Computed values

Within DFT (r2SCAN), IrPS (space group P2₁3, No. 198) is found to have a mean longitudinal polar phonon of 49 meV.

Within DFT (r2SCAN), Ag₂GeS₃SeSr (space group P1, No. 1) is found to have a mean longitudinal polar phonon of 20 meV.

Within DFT (r2SCAN), ordered CuIn₀.₅Ga₀.₅O₂ (space group P3̄m1, No. 164) is found to have a mean longitudinal polar phonon of 61 meV.

Within DFT (r2SCAN), N₃PSi (space group Cc, No. 9) is found to have a mean longitudinal polar phonon of 116 meV.

Within DFT (r2SCAN), Ta2Ni3Se8 (space group Pbam) is found to have a mean longitudinal polar phonon of 17 meV.

CsIO3 (space group Pmn21) was studied in DFT (r2SCAN), where its mean longitudinal polar phonon equals 29 meV.

BiNbO₄ (space group I4₁/a, No. 88) was studied in DFT (r2SCAN), where its mean longitudinal polar phonon equals 56 meV.

Within DFT (r2SCAN), Ge₃O₁₂Sb₄ (space group I4̄3d, No. 220) is found to have a mean longitudinal polar phonon of 58 meV.

Within r2SCAN+rVV10 and r2SCAN, ordered Mg₀.₇₅Zn₀.₂₅Se (space group P4̄3m, No. 215) is found to have a mean longitudinal polar phonon of 38 meV.

Within r2SCAN+rVV10 and r2SCAN, spinel Y2CdS4 (space group Fd-3m) is found to have a mean longitudinal polar phonon of 37 meV.

scheelite-type F₄LiSc was studied in DFT (r2SCAN), where its mean longitudinal polar phonon equals 66 meV.

Within DFT (r2SCAN), As₃LaZn₃ (space group Pnma, No. 62) is found to have a mean longitudinal polar phonon of 22 meV.

Within DFT (r2SCAN), Zn3InAlO6 (space group R3m) is found to have a mean longitudinal polar phonon of 69 meV.

BiO₆SbZn₂ (space group R3, No. 146) was studied in DFT (r2SCAN), where its mean longitudinal polar phonon equals 48 meV.

CaGa2P2 (space group P63/mmc) was studied in DFT (r2SCAN), where its mean longitudinal polar phonon equals 41 meV.

Aurivillius-phase Bi₂Nb₂O₉Sr (space group Cmc2₁, No. 36) was studied in DFT (r2SCAN), where its mean longitudinal polar phonon equals 62 meV.

GaAl2N3 (space group Cm) was studied in DFT (r2SCAN), where its mean longitudinal polar phonon equals 105 meV.

Rb2PtSe2 (space group Immm) was studied in r2SCAN+rVV10 and r2SCAN, where its mean longitudinal polar phonon equals 15 meV.

Within DFT (r2SCAN), half-Heusler TaFeSb (space group F-43m) is found to have a mean longitudinal polar phonon of 44 meV.

Within r2SCAN+rVV10 and r2SCAN, ordered Ga₀.₅Al₀.₅Sb (space group P4̄m2, No. 115) is found to have a mean longitudinal polar phonon of 33 meV.

Within DFT (r2SCAN), orthorhombic BaGe₂ is found to have a mean longitudinal polar phonon of 14 meV.

Te₂TlTm (space group R3̄m, No. 166) was studied in r2SCAN+rVV10 and r2SCAN, where its mean longitudinal polar phonon equals 16 meV.

ordered Ba₀.₅Sr₀.₅Te (space group R3̄m, No. 166) was studied in r2SCAN+rVV10 and r2SCAN, where its mean longitudinal polar phonon equals 19 meV.

Within DFT (r2SCAN), GaS₅Sr₂Y (space group Cmc2₁, No. 36) is found to have a mean longitudinal polar phonon of 32 meV.